r2SCAN-D4//ωB97X-D3(BJ) gives the gas-phase dissociative electron attachment e⁻ + Se(NCO)2 → Se(NCO) + NCO⁻ (remark: not checked against measurements) a thermodynamic threshold (T = 0 K) of -0.97 eV.
HSE06-D3(BJ)//r2SCAN+rVV10 predicts that the reaction N-H* + MoO2Cl2 → N-MoO2Cl* + HCl on AlN(0001) with 75% of the surface Al atoms bearing NH₂ and 25% bearing NH₃ (1.00 nm² periodic slab model) (remark: r2SCAN+rVV10 missed its lab check on barriers; a higher saddle may lie on the way; a lower path may exist; other bonds change too; the polar slab has an unscreened field; the saddle may be that of another motion) has a ΔETS (vs. separated reactants) of -0.33 eV.
r2SCAN+rVV10 gives the reaction Al(CH3)3* → Al vacancy + Al(CH3)3(g) at a top Al atom (originally bonded to 2 O and 2 F) on amorphous Al2O3 with 7.2 F per nm² (1.11 nm² cell) (remark: not checked against measurements; a state may be metastable; one patch of a glass that a learned potential made; the surface is metastable, as it has a lower form) an E_des of the etch product of 1.52 eV.
scalar-relativistic Hartree-Fock predicts that a two-atom system of uncharged Ga and Zr in free space (unrestricted formalism, lowest electronic state obtained) (remark: unlike r2SCAN's) has a number of excess majority-spin electrons at a distance of 0.35 Å of 3, a number of excess majority-spin electrons at a distance of 0.4 Å of 3, a number of excess majority-spin electrons at a distance of 0.7 Å of 5, a number of excess majority-spin electrons at a distance of 0.8 Å of 5, a number of excess majority-spin electrons at a distance of 0.9 Å of 5 and a number of excess majority-spin electrons at a distance of 1.1 Å of 3.